* dehydrated amorphous SiO2 surface exposing strained silicon atoms and bearing 1.4 free OH groups per square nanometer, surface Si atom (bonded to 4 O, and to O of the adsorbate; 1.5 Å below the adsorbate-free surface's top heavy atom) beside intact adsorbed O3, coverage 0.69 per nm²: r2SCAN ΔSCF on r2SCAN+rVV10 geometries (remark: its lab check passed, but had no case like this; one small patch, and a learned potential made the glass; the surface is metastable, as it has a lower form) initial-state part of the Si 2p3/2 shift (relative to the substrate's own line) 0.91 eV
* O-site N in amorphous Ga-Zn mixed oxide ([Ga]:[Zn] = 5:1), mean over sites: HSE06 (relaxed in HSE06) (remark: a learned potential made the glass; not checked against measurements, and a related check on crystals missed) reaction energy of filling the O vacancy (negative if favourable) (from ½N2, charge 0 when empty and -1 when filled, Fermi level at the conduction band minimum) -0.64 eV
* Al-site-doped AlAs (F-43m) with 6.8×10²⁰ Ge atoms per cm³ (3.12% of that sublattice), periodic array of neutral dopants, at the undoped r2SCAN lattice, no spin-orbit coupling: HSE06 on r2SCAN geometries (remark: not checked against measurements) mean energy of the minority-spin Ge s level in the conduction band (above the valence band edge) 2.25 eV, bottom of the minority-spin Ge s level in the conduction band (above the valence band edge) 2.25 eV, top of the minority-spin Ge s level in the conduction band (above the valence band edge) 2.25 eV, filling of the minority-spin Ge s level in the conduction band 0.0 %, share on Ge of the minority-spin Ge s level in the conduction band 28 %
* W-on-Hf substitutional defect near the amorphous HfO2/amorphous SiO2 heterointerface, 0.3 Å into the amorphous HfO2 from interface 2, at a site bonded to 7 O: HSE06 (remark: one site in one model; not converged with the cell's size; this method missed its lab check) transition level above valence band of amorphous SiO2 (+1/0) 3.71 eV, transition level below conduction band of amorphous SiO2 (+1/0) 3.76 eV
* monoclinic HfO2 in P21/c, Sc–vacancy complex (Sc_Hf–V_O), on the O site with 3 Hf neighbours at a mean 2.08 Å, net spin 0 μB at charge +1 and 1 μB at charge 0, in a metastable form at charge 0: HSE06 (remark: the host also self-traps holes; such energies were too low in their lab check) vertical emission energy if radiative (hole capture at charge 0) 2.81 eV, vertical photoionization energy (hole release from charge +1) 5.35 eV
* MgZnO2 (Pmc21) with Zr on 6.25% of the Mg sites (1.3×10²¹ cm⁻³), ordered alloy, periodic array of neutral dopants, at the undoped r2SCAN lattice, no spin-orbit coupling: HSE06 on r2SCAN geometries (remark: this method missed its lab check) optical effective mass along a (undoped host with as many electrons in rigid bands) 0.567 m_e, optical effective mass along b (undoped host with as many electrons in rigid bands) 0.584 m_e, optical effective mass along c (undoped host with as many electrons in rigid bands) 0.574 m_e
* rs-CaO (16-f.u. supercell, 8 Ca replaced with Be), one quasi-random cell, stress-free: r2SCAN+rVV10 (remark: not checked against measurements; the rock-salt cell is probably only metastable; the rock-salt cell is partly reconstructed) energy relative to 0.5 rock-salt CaO + 0.5 wurtzite BeO 390.2 meV per formula unit
* 4H-SiC in P63mc, Be–N complex (Be_Si–N_C), 4H polytype, charge 0, spin 1/2, on the hexagonal site of C and the hexagonal site of Si, about Cs symmetry, nucleus: C with 4 Si at 1.88 to 1.89 Å, 2.98 Å from the atom with the most spin: HSE06 isotropic ¹³C hyperfine coupling a 8.49 MHz, axial ¹³C hyperfine coupling b (A∥ = a + 2b) 4.19 MHz, net spin on the atom (in its Voronoi cell) 0.037 electrons, net s spin on the atom (in its PAW sphere) 0.002 electrons, net p spin on the atom (in its PAW sphere) 0.022 electrons
* MgO in Fm-3m, Al on Mg's site next to a vacancy of Mg, charge 0, spin 1/2, about Cs symmetry, nucleus: Mg with 6 O at 2.03 to 2.15 Å, 2.15 Å from the atom with the most spin, mean of 2 alike: r2SCAN on HSE06 geometries (remark: HSE06, which gave the structure, may spread the hole too far; its structure isn't quite that of the measured centre) quadrupole coupling eQVzz/h of ²⁵Mg 2.60 MHz, net spin on the atom (in its Voronoi cell) -0.005 electrons
* SiH3Cl* → SiH3* + Cl* on NiSi2(111), Si-terminated, 1.7 PF3 nm⁻² precoverage, 1.15 nm² cell: harmonic transition-state theory on r2SCAN+rVV10//rev-vdW-DF2 (remark: the same calculation in rev-vdW-DF2 missed its lab check on clean surfaces' barriers; an adsorbed state may be short-lived; only an estimate, as no saddle converged) log10 of the backward rate constant in s⁻¹ (300 °C, per site at unit coverages) -2.4
* non-crystalline In–Ga–Zn oxide with [In]:[Ga]:[Zn] = 3:2:1, O atom (bonded to 4 In; 2.55 Å from the defect) at interstitial H (charge -1; as a hydroxyl; nearest metals Ga at 2.5 Å, In at 2.7 Å, In at 2.9 Å, In at 2.9 Å and In at 3.0 Å): HSE06 on r2SCAN geometries (remark: such values missed their lab check; a learned potential made the glass; it may ionize in a larger cell; metals trap two of the electrons, and in HSE06 such forms are almost never as stable as charge +1; includes a lasting rearrangement of the glass) quadrupole coupling C_Q of ¹⁷O -3.19 MHz
* non-crystalline Ga-Zn oxide of metal composition Ga:Zn = 1:1, O atom (bonded to 2 Ga and 1 Zn; 3.25 Å from the defect) at an O vacancy holding two H (charge 0; as two H on metals; the missing O was bonded to 2 Ga and 1 Zn; nearest metals Ga at 1.8 Å, Ga at 2.1 Å, Zn at 2.1 Å, Ga at 3.5 Å and Zn at 3.7 Å): LAK on r2SCAN geometries (remark: such values missed their lab check; a learned potential made the glass) quadrupole coupling C_Q of ¹⁷O 4.68 MHz
* GaP (space group F-43m) doped with C to 1.5×10²¹ cm⁻³ (6.25% substitution of P), periodic array of neutral dopants, at the undoped r2SCAN lattice, no spin-orbit coupling: TASK on r2SCAN geometries (remark: not checked against measurements) number of free holes per dopant 1
* B4 ZnO, substitutional C impurity at the O site, charge +3, 1 unpaired electron, C relaxed off the site, like an interstitial beside a vacancy, no free-carrier scattering, 1e20 defects/cm³, averaged over directions: HSE06 (partly with r2SCAN force constants) + T-matrix and Boltzmann transport (remark: the same calculation in r2SCAN missed its lab check on dopants that give free carriers; leaves out scattering by the defect's spin or reorientation; rough, as an atom is too loosely held to be harmonic) lattice thermal conductivity at 300 K (with only the defect's mass change) 54.1 W/(m K)
* Zr in P63/mmc, B_i diffusion, at the highest saddle for diffusion within the (001) plane, B next to 6 Zr: r2SCAN vibrational energy ħω of B in the fixed host (lower of two modes across the path) 56 meV, vibrational energy ħω of B in the fixed host (higher of two modes across the path) 74 meV
* non-crystalline In-Ga oxide of metal composition In:Ga = 2:1, Ga atom (neighbours O at 1.84, 1.87, 1.92 and 1.97 Å; H at 1.73 Å; nearest metal In at 3.11 Å; 1.73 Å from the defect) at an O vacancy with one H 4.3 Å away (charge -1; as H on metal; the missing O was bonded to 2 In and 1 Ga; the metals nearest to the vacant site are In at 1.8 Å, In at 2.0 Å, In at 2.2 Å, In at 2.3 Å and In at 3.8 Å): r2SCAN ΔSCF (remark: not checked against measurements; a learned potential made the glass; it may ionize in a larger cell; metals trap two of the electrons, and in HSE06 such forms are almost never as stable as charge +1; without the cell's charged background, about 0.2 eV higher per unit of positive charge) core-level Ga 2p binding-energy shift (relative to its element's mean in the defect-free film) -0.42 eV
* aqueous cleavage of the Zn-O bond of Zn(OH)(H2O)2-OZn(OH)(H2O)2 (a cluster model of an oxide of In, Ga, Zn or Sn, such as IGZO or ITO) by HF with H3O⁺, 3 further explicit waters, etchant at 1 mol/L, its parts already together, a path on which the metal first binds the new group: r2SCAN-D4/SMD//B3LYP-D4 (remark: this method missed its lab check; the metal has fewer neighbors than in many solids, so may react far more easily than its film; the metal may hold too few waters; ωB97M-V's barriers on metals are below measured ones; forms with a further bridge, which can be much lower, were left out) Gibbs energy barrier at 25 °C (largest rise from the reactants or any minimum reached first) 32.5 kJ/mol, log10 of the Eyring rate per bond in s⁻¹ (25 °C, 1 mol/L of preassociated etchant) 7.1
* OH-terminated α-Al2O3(0001) with 15.3 bridging OH nm⁻², band of the antisymmetric C-H stretch of CH2 bonded to C and Zn (mixed with the antisymmetric C-H stretch of CH3 bonded to C; one mode per cell) at the reacting site after the step O-SiMe3* + ZnEt2 → O-ZnEt* + SiMe3Et (earlier: SiMe3(NMe2) binds at O-H and loses NMe2 as HNMe2), 1.4 nm² cell: rev-vdW-DF2 (remark: the product may have lower forms) mean length of the stretching bonds 1.104 Å
* free-standing ZrO2 slab (parent phase: monoclinic P21/c, orientation: (001), cation layers: 6), 2×1 cell, bare, doped with 2 Y for Zr and 1 O vacancy per 54 Å² cell, dopants in the second cation layer: one-shot HSE06 on r2SCAN+rVV10 orbitals and geometries (remark: not checked against measurements; includes a lasting rearrangement of the host; the k-mesh can miss a band edge) ionisation energy (face near the dopants) 8.29 eV, ionisation energy (far face) 8.86 eV, electron affinity (face near the dopants) 2.89 eV, electron affinity (far face) 3.47 eV, calculated band gap (counting any surface states) 5.40 eV
* amorphous InGaZnO4 generated with a cooling rate of 3 K/ps, O atom (of a hydroxyl; neighbours Ga at 2.03 Å (which has 5 O), In at 2.26 Å (6 O), Zn at 2.38 Å (5 O); H at 0.968 Å; 0.97 Å from the defect) at interstitial H (charge +1; as a hydroxyl; nearest metals Ga at 2.5 Å, Zn at 2.7 Å, Zn at 2.7 Å, In at 2.8 Å and Zn at 2.8 Å): r2SCAN with a full core hole (remark: such values missed their lab check; a learned potential made the glass) shift of the onset of the O K-edge absorption (relative to the same atom without the defect) 1.12 eV, shift of the centroid of the O K-edge absorption (relative to the same atom without the defect) 0.45 eV
* Mo3Si in Pm-3n, interstitial Pt: PBEsol on r2SCAN geometries (remark: not checked against measurements; a lower, disordered structure isn't counted) solution energy (against bulk Pt) 5.76 eV
* rutile TiO2 in P42/mnm, substitutional Cr impurity at the Ti site, charge -1, spin 3/2, about D2h symmetry, nucleus: Cr with 6 O at 1.98 to 2.00 Å, part of the defect and with the most spin: HSE06 (remark: not checked against measurements) quadrupole coupling eQVzz/h of ⁵³Cr -3.05 MHz, field-gradient asymmetry η 0.01
* AlN(10-10) slab with a single H adsorbed on every top-layer N and a single NH2 on every top-layer Al, band of the bend of NH bonded to Al and Hf (mixed with the antisymmetric Hf-N stretch of NH2 bonded to Hf; the lower in wavenumber of 2 such; one mode per cell) at the reacting site after the step N-H* + N-Hf(NH2)3* → (N)2Hf(NH2)2* + NH3 (earlier: HfCl4 binds at N-H and loses Cl as HCl, then NH3 replaces the grafted group's Cl with NH2, releasing HCl (three times)), 0.9 nm² cell: rev-vdW-DF2 (remark: the product may have lower forms) harmonic wavenumber 550 cm-1
* dissociation of [Ru(H2PO4)2(H2O)4]⁺ into [Ru(H2PO4)2(OH)(H2O)3] and H⁺ in aqueous solution, ligand, in any protonation state: phosphate: LC-ωPBE-D3(BJ)/SMD//B3LYP-D4 with no outer waters and a literature proton hydration energy (remark: the same calculation in ωB97M-V/SMD missed its lab check; the method's mean absolute error on like measurements is 4.1 log units) pKa at 25 °C 2.4